Computed values

With strained cells' levels (r2SCAN, without spin-orbit coupling), we obtain for Cu$_{3}$TaTe$_{4}$ [P$\bar{4}$3m, No. 215] (temperature: 600, bands: hse06, carriers: electrons, doping: 19) an electron DP constant of 2.1 eV.
Calculations on GeSiB$_{7}$As$_{7}$ [Pmm2, No. 25] with HSE06 yield a magnetic moment of 0.0 Bohr magnetons per atom.
With r2SCAN, we obtain for Fe$_{5}$CoB$_{2}$ [I$\bar{4}$m2, No. 119] a largest atom-resolved magnetic moment of 2.99 Bohr magnetons, a μ_0M_s of 2.14 T, an absolute value of the spin polarization at E$_{F}$ of 1 % and an energy gain of the FM state over the most stable alternative spin configuration of 20 meV per magnetic atom.
Calculations on As$_{2}$Te$_{3}$ [P2$_{1}$/c, No. 14] (temperature: 300) with r2SCAN+rVV10 yield a phonon thermal conductivity along the c axis at 300 K from r2SCAN Boltzmann transport calculations of 1.20 W m-1 K-1. As measured, As2Te3 (C2/m) has a thermal conductivity of 0.025 W/(cm K) (300 K, lattice part).